r2SCAN meta-GGA gives Ba₆Ag₁₆N [Im3̄m, #229] an absorption cross section per unit volume of a small sphere in water from 400 to 700 nm of 34 μm²/μm³ and an absorption cross section per unit volume of a small sphere in water from 700 to 1350 nm of 6.3 μm²/μm³.